Calculated properties

1. O on C's site with added H near the interface of nitrided SiO2 on the polar faces of 4H-SiC, 6.8 Å deep on the 4H-SiC side of interface 1, nitrided SiO2/Si-face 4H-SiC(0001): HSE (remark: one site in one model; one charge is only metastable; the passivant doesn't stay bonded at the defect; this method missed its lab check) E_t − E_v (+2/+1), 4H-SiC -0.89 eV